DFT results

Formula  Space group  Theory  Remark  Bulk-to-shear modulus ratio  Longitudinal wave velocity [km/s]  Shear sound velocity [km/s]  Average elastic wave velocity v_m [km/s]  T_Debye [K]  Minimal lattice thermal conductivity (k_min) [W/m-K]
Mg₂RhGe₂  C2/m, no. 12  DFT-r2SCAN  metallic, and in good metals electrons carry most of the heat  2.80  4.87  2.40  2.69  307  0.79